At the vdW-DF-cx level, trigonal WIr2Si2 (tungsten iridium silicide) [P-3m1] shows a volume per atom of 14.9 Å³ per atom.
At the MACE-MPA-0+D3(BJ) (machine-learned potential) level, orthorhombic ordered AlTa0.5Nb0.5O4 [Immm] (remark: doubtful: the cell and its end members may not have kept one structure) shows an enthalpy of mixing ΔH_mix from the Cmmm end members AlNbO4 and AlTaO4 of -0.625 meV per atom.